First-principles data

crystal, case, method, remark, ΔH_298 with respect to the isolated reactants [kJ/mol]
intermediate of the gas-phase ligand exchange Mo(CH2CHCH2)Cp(CO)2 + TiCl4 → MoCpCl(CO)2 + Ti(CH2CHCH2)Cl3, "singlet state, old and new bonds both present", ωB97M-V//ωB97X-D3(BJ), not checked against measurements, 62.5
pre-reaction complex of the gas-phase ligand exchange RhF6 + BCl3 → RhClF5 + BCl2F, multiplicity = 4, PBE0-D3(BJ)//ωB97X-D3(BJ), not checked against measurements, -91.2